First-principles data

the reaction Al(N(CH3)2)(EtCp)* → Al(EtCp)* + N(CH3)2* on Al-terminated Ni2Al3(10-11) was studied in r²SCAN+rVV10//rev-vdW-DF2 (remark: this method puts whole depositions too far uphill), where its reaction energy (each species adsorbed separately) equals 0.00 eV.
Within r²SCAN, an O atom (bonded to 2 Ga and 2 Zn; 3.64 Å from the defect) at an O vacancy (charge 0; the missing O was bonded to 2 Ga and 1 Zn; nearest metals Zn at 1.6 Å, Ga at 1.7 Å, Ga at 2.4 Å, Ga at 3.1 Å and Ga at 3.2 Å) in amorphous gallium zinc oxide with an atomic Ga:Zn ratio of 2:1 (remark: not checked against measurements; a learned potential made the glass; with the core hole its sign may differ) is found to have an initial-state O 1s binding-energy shift (relative to its element's mean in the defect-free film) of 0.28 eV and an initial-state O 1s binding-energy shift (relative to the same atom without the defect) of -0.05 eV.
A vacancy–Li defect pair (V_N–Li_Al) in wurtzite AlN (space group P63mc) (charge -2, spin 1/2, about Cs symmetry, nucleus: N with 4 Al at 1.88 to 1.90 Å, 1.9 Å from the atom with the most spin) was studied in DD-PBE0 on HSE06 geometries, where its isotropic ¹⁴N hyperfine coupling a equals 17.4 MHz, its axial ¹⁴N hyperfine coupling b (A∥ = a + 2b) equals 1.51 MHz and its net spin on the atom (in its Voronoi cell) equals 0.034 electrons.
Within r²SCAN on r²SCAN+rVV10 geometries, reacted 1,3-dimethylimidazol-2-ylidene (turned into C5H9N2 (with H from the slab, with no bond to the surface)) on amorphous SiO2 with 2.1 OSiMe3 and 2.1 OH per nm² (coverage 0.69 per nm²) (remark: one small patch, and a learned potential made the glass; the surface is metastable, as it has a lower form; other products may be lower) is found to have a shift of the vacuum level by the adsorbate (relative to the adsorbate-free surface) of -0.99 eV.